ωB97M(2) with measured sublimation enthalpies and rev-vdW-DF2's formation energy of the solid gives the reaction Cu(hfac)(cod)(g) + 3 [Al(CH3)2Cl]2(g) → CuAl2(s) + Al(hfac)(CH3)2(g) + 3 Al(CH3)Cl2(g) + cod(g) + 7/3 CH3CCH(g) + 35/6 H2(g) (cod: 1,5-cyclooctadiene, hfac: hexafluoroacetylacetonate) (remark: the same calculation in ωB97M-V missed its lab check) a heat of reaction at 298 K (ΔH) of 8.61 eV.

PBEsol on rescaled r2SCAN geometries predicts that an unsupported 0.8-nm-thick nanosheet with (11-20) faces, made of Al3Ni2 in P-3m1, #164 (thickness of 4 atomic planes) has a density of states at the Fermi level of 0.411 states/(eV atom).

DFT (r2SCAN) gives an In atom (bonded to 6 O; 3.69 Å from the defect) at interstitial H (charge -1; as a hydroxyl; nearest metals Zn at 2.2 Å, In at 2.4 Å, In at 2.6 Å, In at 2.8 Å and Ga at 3.3 Å) in amorphous 2:3:1 indium-gallium-zinc oxide (remark: such values missed their lab check, which had only other elements; a learned potential made the glass; metals trap two of the electrons, and in HSE06 such forms are almost never as stable as charge +1) a nuclear quadrupole interaction constant C_Q(¹¹⁵In) of -188 MHz and an electric-field-gradient (EFG) asymmetry η of 0.61.

RPBE ΔSCF on r2SCAN+rVV10 geometries predicts that a surface W atom (bonded to 10 W, and to O and C of the adsorbate; 0.1 Å above the adsorbate-free surface's top heavy atom; one of 3 alike) beside intact adsorbed W(CO)6 on bare (110)-oriented tungsten surface (coverage 0.88 × 10¹⁴ cm⁻²) (remark: its lab check passed, but had no case like this; partly dissociated, with a bond stretched by over 18%; at best metastable, as a reacted form is lower) has a W 4f7/2 core-level binding energy relative to E_F (calibrated against one experimental peak) of 31.49 eV and a ΔE_B(W 4f7/2) relative to the substrate line of 0.10 eV.

B3LYP-D4/C-PCM gives the transition state in the aqueous oxidation of the Ge-H bond of GeH2(SiH3)-H (a cluster model of SiGe) by H2SO5 (3 further explicit waters, etchant at 1 mol/L, its parts already together, one-step oxidation; at this point: Ge-O forms, H-O forms, Ge-H breaks, O-O breaks and H transfer) a Ge–H(leaving group) distance of 1.631 Å, a magnitude of the imaginary wavenumber of 787 cm-1, a forming Ge–O bond distance of 3.014 Å and a forming bond–leaving group bond angle of 8 deg.

DFT (r2SCAN) gives an In atom (bonded to 6 O; to 5 O without the defect; 3.92 Å from the defect) at interstitial H (charge -1; as H on metal; nearest metals Zn at 1.6 Å, Zn at 1.7 Å, Zn at 2.4 Å, Zn at 2.5 Å and In at 3.1 Å) in amorphous In-Zn-O with In:Zn = 1:5 (remark: not checked against measurements; a learned potential made the glass; usually not the lowest form at this charge; without the cell's charged background, about 0.2 eV higher per unit of positive charge; with the core hole its sign may differ) an initial-state indium 1s core-electron binding energy minus its mean value in the film without defects of 0.12 eV and an initial-state In 1s core-level binding energy shift relative to the same atom in the defect-free structure of -0.01 eV.

CCSD(T)//ωB97X-D3(BJ) gives the electron-induced cleavage of a free NbCl4(NCO) molecule into neutral NbCl4, the NCO⁺ fragment ion and 2 outgoing electrons (remark: not checked against measurements; some of this molecule's thresholds have a large triples correction) a 0 K thermochemical threshold energy of 14.90 eV.

r2SCAN on HSE06 geometries gives Zr on Al's site next to Zr on Al's site in alpha-Al2O3 in R-3c (charge +1, spin 1/2, about D3 symmetry, nucleus: Zr with 6 O at 2.02 to 2.16 Å, part of the defect and with the most spin, mean of 2 alike) (remark: hardly checked against measurements for such a metal; the orbital term is left out, and may be large; the isotropic part lacks core polarization; in a test radical the isotropic part was over 25% off the all-electron value) a Zr-91 spin-dipolar hyperfine constant A_dip (A∥ = A_iso + 2A_dip) of -7.77 MHz.

DFT (PBEsol) gives the band of the wag of SiH2 bonded to two O (one mode per cell) at the reacting site after the step O-SiH2(NHtBu)* + H2O → O-SiH2(OH)* + tBuNH2 (earlier: SiH2(NHtBu)2 binds at O-H and loses NHtBu as tBuNH2) on amorphous InGaZnO4 with 6.9 OH/nm² (A_cell = 1.2 nm²) (remark: such values missed their lab check in r2SCAN+rVV10; one small patch, and a learned potential made the glass; the product may have lower forms) a wave number (harmonic) of 882 cm-1.

PBE0-D3(BJ) on r2SCAN+rVV10 geometries predicts that the reaction Te-O + H2O → Te-OH + H-O of one molecule with one Te-O bond in vitreous TeO2 (attack on the Te of an TeO4 unit at one 2.11 Å bond chosen for a low saddle point, leaving O shared by 2 Te with a bridging angle of 125°) (remark: barely checked against measurements; a learned potential made the glass; other bonds change too; probably about 0.2 eV too low, to judge by coupled cluster on molecules) has a reaction barrier measured from the free molecule and the empty glass of 0.14 eV and an E_TS − E(lowest state of the molecule beside the bond) of 0.66 eV.

HSE06 on r2SCAN+rVV10 geometries gives 2H-WS2:Sb (P63/mmc, 6.25% S-site substitution, [Sb] = 2.3×10²¹ cm⁻³) (non-SOC calculation, bulk layered phase, ordered array of charge-neutral dopants, undoped lattice constants from r2SCAN+rVV10) (remark: not checked against measurements; its carriers are neither clearly free nor bound) a doping-induced energy shift of the lowest sublevel of the split minority-spin conduction band minimum of -0.030 eV, a spectral weight of the lowest component of the split conduction band minimum in the minority-spin channel of 55 %, a dopant-induced shift ΔE of the second-lowest sublevel of the minority-spin conduction-band edge of 0.027 eV, a share of the conduction-band-edge spectral weight in its second-lowest split component (minority spin) of 20 %, an energy shift with doping of the third-lowest level split from the conduction band edge (minority spin) of 0.124 eV and a spectral weight of the third-lowest component of the split conduction band edge, spin minority of 18 %.

r2SCAN on HSE06 geometries gives Sc_Zr in monoclinic O2Zr in P21/c, #14 (charge 0, spin 1/2, about C1 symmetry, nucleus: O with 2 Zr at 2.02 to 2.05 Å and 1 Sc at 2.15 Å, 2.74 Å from the atom with the most spin) (remark: a lower, rearranged state exists; in a test radical the isotropic part was over 25% off the all-electron value) an isotropic hyperfine parameter a for ¹⁷O of -6.84 MHz and an electron–nuclear dipolar coupling constant T for ¹⁷O (A∥ = A_iso + 2T) of -7.96 MHz.